Q: What does DFT-HSE06 give for a 2D slab of YLaGeI2 [R3m, #160] (2 layers) (remark: doubtful: the run may have ended in a false, metastable or unconverged electronic or spin state)?
A: The valence band maximum below the vacuum level is 5.1 eV.

Task: estimate the r2SCAN+D3(BJ) result for a neutral Ta vacancy in 2H-TaSe2 [P63/mmc] (24-atom cell).
Answer: mean outward relaxation of the nearest neighbours around the defect 0.034 Å and displacement d_max of the most displaced host atom 0.102 Å

Q: What does DFT-PBEsol give for SnHfS2Se2 [Cm, #8]?
A: The average DOS within approximately ±0.2 eV of the Fermi level is 0.193 states/eV per atom.

In experiments on Al2Cu (I4/mcm), the formation enthalpy is -9.75 kcal/mol (298 K).
Task: estimate the PET-OMat-S (machine-learned potential) result for Al2Cu [P-3m1].
Answer: heat of formation -0.1 eV per atom

Q: What does DFT (LDA) give for a 2D slab of indium monosulfide [P6_3/mmc, #194] (1 layer)?
A: The electron affinity (EA) is 4.9 eV.

Q: What does DFT-PBEsol give for a sheet of Sb4Se5S?
A: The heat of formation is -0.2 eV per atom.

Task: estimate the SevenNet-0 (machine-learned potential) result for AlInO3 [P6_3/mmc, #194].
Answer: mean atomic volume 11 Å³/atom

Task: estimate the MACE-MPA-0 (machine-learned potential) result for PbCdS2O6 [Pm].
Answer: mean atomic volume 15 Å³/atom